First-principles data

According to HSE06, interstitial F in amorphous In-Ga-Zn oxide (In:Ga:Zn = 5:1:6) (at a site where it rests at charge -1 as a fluoride ion, with F bonded to Zn at 2.07 Å, Zn at 2.11 Å, In at 2.19 Å, Fermi level at the conduction band minimum, against ½F2) (remark: a learned potential made the glass; not checked against measurements; one site in one model) has an energy required to form the defect in charge state -1 of -3.17 eV. At the HISS level, H interstitial close to the Ge(001)/HfO2 interface (3.9 Å into the Ge from interface 1, the upper (001) face of Ge against HfO2, bonded to 1 Ge at charge +1, bonded to 1 Ge at charge -1, Fermi level at the VBM of Ge, against H2 molecules) (remark: one site in one model; includes a wider rearrangement of the stack; not converged with the cell's size; its depth differs with its charge; not checked against measurements) shows a formation energy of the +1 charge state of -1.62 eV. At the HISS level, Ga vacancy near the interface of coherently strained Al0.25Ga0.75N on GaN(0001) (6.1 Å into the Al0.25Ga0.75N from interface 2, the N face, (000-1), of GaN against Al0.25Ga0.75N, at a site bonded to 4 N, Fermi level at the VBM of GaN, against α-Ga) (remark: one site in one model; the defect moves or rebonds away from this site; includes a wider rearrangement of the stack; a hybrid's energy for a metal is a doubtful reference; not checked against measurements) shows a formation energy of the +2 charge state of 6.53 eV. At the HSE06 level, V_Ga near the interface of SiO2 on the polar faces of GaN (1.2 Å into the GaN from interface 2, the N face, (000-1), of GaN against SiO2, at a site bonded to 4 N, Fermi level at the VBM of GaN, against α-Ga) (remark: one site in one model; includes a wider rearrangement of the stack; not converged with the cell's size; a hybrid's energy for a metal is a doubtful reference; not checked against measurements) shows a formation energy of the +4 charge state of 1.75 eV, a formation energy of the +3 charge state of 1.26 eV, a formation energy of the +2 charge state of 2.34 eV, a formation energy of the +1 charge state of 3.80 eV and a formation energy of the 0 charge state of 5.39 eV. According to RPBE//rev-vdW-DF2, Hf(CpH)CpCl adsorbed on Hf/N-terminated HfN(100) (remark: the same calculation in rev-vdW-DF2 missed its lab check) has a ΔEf [Hf(s), CH4(g), HCl(g), H2(g) reference] of 10.00 eV. At the RPBE//rev-vdW-DF2 level, SiHI2 adsorbed on Ru/Si-terminated CsCl-type RuSi(110) precovered with 3.1 PF3 per nm² (periodic surface cell of 0.97 square nanometres) (remark: the same calculation in rev-vdW-DF2 missed its lab check on clean surfaces) shows a formation energy (gas-phase references: HI, SiH4, H2) of -1.17 eV and a shift in adsorption energy vs. the clean surface (positive if weaker) of 0.99 eV. At the RPBE//rev-vdW-DF2 level, CH3N(CH2)CH2CH2N* on Co/Si-terminated CoSi2(110) (remark: the same calculation in rev-vdW-DF2 missed its lab check) shows a formation energy (gas-phase references: CH4, NH3, H2) of 5.05 eV. At the HISS level, W on the Si site near the interface of SiO2 on Si3N4 (1.2 Å into the amorphous SiO2 from interface 2, at a site bonded to 1 N + 3 O, Fermi level at the VBM of amorphous Si3N4, against bcc W and Si) (remark: one site in one model; includes a wider rearrangement of the stack; not converged with the cell's size; a hybrid's energy for a metal is a doubtful reference; not checked against measurements) shows a formation energy of the -2 charge state of 13.03 eV. At the optB88-vdW//rev-vdW-DF2 level, AlH(CH3) adsorbed on Al/Co-terminated CoAl(110) precovered with 6.6 CH3 per nm² (0.91 nm² cell) (remark: the same calculation in rev-vdW-DF2 missed its lab check on clean surfaces; the layer rearranges into a higher form than its reference, and a lower one may exist) shows a formation energy relative to Al(s) and CH4(g) of -0.84 eV and a shift in adsorption energy vs. the clean surface (positive if weaker) of 0.74 eV. According to r²SCAN, hydrogen interstitial near the interface between orthorhombic Hf0.5Zr0.5O2(100) and amorphous SiO2 (6.4 Å into the amorphous SiO2 from interface 1, bonded to 1 O at charge +1, bonded to 1 Si at charge -1, Fermi level at the VBM of orthorhombic Hf0.5Zr0.5O2, against H2 molecules) (remark: one site in one model; its depth differs with its charge; not checked against measurements) has a formation energy of the -1 charge state of 5.23 eV. According to HSE06, a Ga vacancy near the interface of SiO2 on the polar faces of Al0.25Ga0.75N (1.2 Å into the Al0.25Ga0.75N from interface 2, the N face, (000-1), of Al0.25Ga0.75N against SiO2, at a site bonded to 4 N, Fermi level at the VBM of Al0.25Ga0.75N, against α-Ga) (remark: one site in one model; the defect moves or rebonds away from this site; not converged with the cell's size; an unsure charge correction; a hybrid's energy for a metal is a doubtful reference; not checked against measurements) has a formation energy of the -3 charge state of 12.17 eV. At the r²SCAN level, near-interface V_Si in a SiO2/Si0.75Ge0.25(001) stack (Si0.75Ge0.25 strained to Si) (0.9 Å into Si0.75Ge0.25 from interface 1, site bonded to 2 O + 2 Si, EF at the Si0.75Ge0.25 VBM, against Si) (remark: one site in one model; the defect moves or rebonds away from this site; includes a wider rearrangement of the stack; not checked against measurements) shows a formation energy of the -1 charge state of 1.93 eV. At the HSE06 level, hydrogen interstitial near the interface between orthorhombic Hf0.5Zr0.5O2(100) and amorphous Al2O3 (1.4 Å into the amorphous Al2O3 from interface 1, bonded to 1 O at charge +1, bonded to 1 Hf + 1 Zr at charge -1, Fermi level at the VBM of orthorhombic Hf0.5Zr0.5O2, against H2 molecules) (remark: one site in one model; the H stays a proton, with its electrons on the stack's own atoms; not checked against measurements) shows a formation energy of the 0 charge state of 1.52 eV. At the HSE06 level, F occupying the oxygen site in a-InGaZnO4 (½F2 and ½O2 reservoirs, electron chemical potential at the CBM, O site with Ga/Zn/In bonds of 1.82/2.01/2.11 Å in the defect-free cell) (remark: a learned potential made the glass; not checked against measurements; one site in one model; includes a lasting rearrangement of the glass) shows an energy required to form the defect in charge state +1 of -0.70 eV. According to RPBE//rev-vdW-DF2, Ru(CO)3* on Al/Ru-terminated RuAl(110) (remark: the same calculation in rev-vdW-DF2 missed its lab check) has a ΔEf [Ru(s), CH4(g), H2O(g), H2(g) reference] of 4.80 eV. According to HSE06 (relaxed in HSE06), hydrogen-occupied oxygen vacancy (one H) in a-In-Hf-Zn-O, metal atomic ratio In:Hf:Zn = 3:1:2 (mean over sites, Fermi level at the conduction band minimum, against ½O2 and ½H2) (remark: a learned potential made the glass; not checked against measurements) has an energy required to form the defect in charge state +1 of 3.53 eV. At the optB88-vdW//rev-vdW-DF2 level, CH2CH2I adsorbed on Mo(110) precovered with 8.9 Cl per nm² (1.12 nm² cell) (remark: the same calculation in rev-vdW-DF2 missed its lab check on clean surfaces; the layer rearranges into a higher form than its reference, and a lower one may exist) shows a formation energy (gas-phase references: CH4, HI, H2) of 2.30 eV. According to r2SCAN+rVV10//rev-vdW-DF2, Hf(CH3NCH2)(N(CH3)2)3 adsorbed on Si-terminated HfSi(210) (axes b < c < a) (remark: the same calculation in rev-vdW-DF2 missed its lab check) has a ΔEf [Hf(s), CH4(g), NH3(g), H2(g) reference] of 3.62 eV. At the rev-vdW-DF2 level, O(ads) on Ir(100) (remark: this method missed its lab check) shows a ΔEf [H2O(g)/H2(g) reference] of 0.31 eV. According to r2SCAN+rVV10//rev-vdW-DF2, Ta(CH3OH)(CH3O)4(NH2)(ads) on nitrogen-terminated ε-TaN(10-11) (remark: the same calculation in rev-vdW-DF2 missed its lab check; some starts fell apart, so it may be short-lived) has a ΔEf (vs. Ta(s), CH4(g), H2O(g), NH3(g), H2(g)) of -2.66 eV. At the HSE06 level, interstitial O atom in the vicinity of the a-ZrO2/a-Al2O3 interface (3.2 Å from interface 2 in a-ZrO2, bonded to 2 O for q = +2 and to 3 Zr for q = -2, EF at the VBM of a-ZrO2, relative to O2 molecules) (remark: one site in one model; its depth differs with its charge; not checked against measurements) shows a formation energy of the +2 charge state of -1.53 eV. According to HSE06, Ga on As's site near the interface of Al2O3 on In0.5Ga0.5As(110) (5.1 Å into the In0.5Ga0.5As from interface 1, the upper (110) face of In0.5Ga0.5As against Al2O3, at a site bonded to 2 Ga + 2 In, Fermi level at the VBM of In0.5Ga0.5As, against α-Ga and grey As) (remark: one site in one model; a hybrid's energy for a metal is a doubtful reference; not checked against measurements) has a formation energy of the +2 charge state of 2.73 eV, a formation energy of the +1 charge state of 2.46 eV, a formation energy of the 0 charge state of 2.36 eV, a formation energy of the -1 charge state of 2.66 eV and a formation energy of the -2 charge state of 3.24 eV. According to HSE06, the C interstitial near the Al2O3/4H-SiC(0001) interface (0.5 Å into the amorphous Al2O3 from interface 2, the C face, (000-1), of 4H-SiC against Al2O3, bonded to 1 C + 3 Si at charge +2, bonded to 2 Al + 1 C + 1 Si at charge -4, Fermi level at the VBM of 4H-SiC, against graphite) (remark: one site in one model; includes a wider rearrangement of the stack; not checked against measurements) has a formation energy of the 0 charge state of 1.86 eV. According to rev-vdW-DF2, CH2C(O)CHCC adsorbed on Rh(100) (remark: this method missed its lab check) has a formation energy (gas-phase references: CH4, H2O, H2) of 4.86 eV. According to rev-vdW-DF2, SiH2Cl(ads) on Si-terminated t-WSi2(112) (O precoverage = 12.9 nm⁻²) (periodic surface cell of 1.24 square nanometres) (remark: this method missed its lab check on clean surfaces; the surface itself rearranges; may include a further rebuilding of the surface) has a formation energy (gas-phase references: SiH4, HCl, H2) of -0.98 eV and a shift in adsorption energy vs. the clean surface (positive if weaker) of 0.71 eV. At the r2SCAN+rVV10//rev-vdW-DF2 level, SiH2CH3 adsorbed on Si-terminated NbSi2(10-12) precovered with 6.5 Br per nm² (periodic surface cell of 1.53 square nanometres) (remark: the same calculation in rev-vdW-DF2 missed its lab check on clean surfaces; the surface itself rearranges) shows a formation energy (gas-phase references: CH4, SiH4, H2) of -0.02 eV and a shift in adsorption energy vs. the clean surface (positive if weaker) of 0.87 eV. According to HISS, a V_O defect in the vicinity of the interface between a-Al2O3 and the (11-20) surface of ZnO (2.4 Å into the ZnO from interface 2, at a site bonded to 4 Zn, Fermi level at the VBM of ZnO, against O2 molecules) (remark: one site in one model; not converged with the cell's size; not checked against measurements) has a formation energy of the +2 charge state of -0.80 eV, a formation energy of the +1 charge state of 1.99 eV and a formation energy of the 0 charge state of 4.42 eV. At the HSE06 (relaxed in HSE06) level, an interstitial O2 in amorphous InGaZnO_x (In:Ga:Zn = 2:1:2) (void-adjacent site where it sits as triplet O2 in charge state 0, neither O bonded to a metal, EF at the CBM, relative to O2 gas) (remark: a learned potential made the glass; not checked against measurements, and a related check on crystals missed; without dispersion; one site in one model) shows an energy required to form the defect in charge state -1 of 0.87 eV and an energy required to form the defect in charge state -2 of -0.20 eV. According to HSE06 (relaxed in HSE06), F on O's site in amorphous Ga-Zn oxide (Ga:Zn = 5:1) (at an O site originally bonded to Ga at 1.85 Å, Ga at 1.86 Å, Ga at 1.96 Å, Fermi level at the conduction band minimum, against ½F2 and ½O2) (remark: a learned potential made the glass; not checked against measurements; one site in one model; may include the glass's own relaxation; includes a lasting rearrangement of the glass) has an energy required to form the defect in charge state +1 of -0.11 eV. At the HSE06 level, an As vacancy near the interface of Al2O3 on In-terminated InAs(001) (2.0 Å into the InAs from interface 1, the upper cation-terminated (001) face of InAs against Al2O3, at a site bonded to 4 In, Fermi level at the VBM of InAs, against grey As) (remark: one site in one model; a nearby site is lower; a lower state of another sort isn't counted; includes a wider rearrangement of the stack; the defect moves or rebonds away from this site; not converged with the cell's size; not checked against measurements) shows a formation energy of the +1 charge state of 0.75 eV. According to r2SCAN+rVV10//rev-vdW-DF2, CH3CH2O adsorbed on Cl-precovered Ru(0001) with 5.9 Cl atoms per nm² (periodic surface cell of 1.02 square nanometres) (remark: the same calculation in rev-vdW-DF2 missed its lab check on clean surfaces) has a formation energy (gas-phase references: CH4, H2O, H2) of 1.21 eV and a shift in adsorption energy vs. the clean surface (positive if weaker) of 0.49 eV. According to r²SCAN, a Si vacancy near the interface of SiO2 on Si(111) (4.0 Å into the Si from interface 1, at a site bonded to 4 Si, Fermi level at the VBM of Si, against Si) (remark: one site in one model; a nearby site is lower; a lower state of another sort isn't counted; not checked against measurements) has a formation energy of the +2 charge state of 4.84 eV, a formation energy of the +1 charge state of 4.18 eV, a formation energy of the -1 charge state of 4.45 eV and a formation energy of the -2 charge state of 5.37 eV.